Calculated properties

r2SCAN run on CaZnSiO4·H2O (Cc) finished: heat of formation = -2.3 eV per atom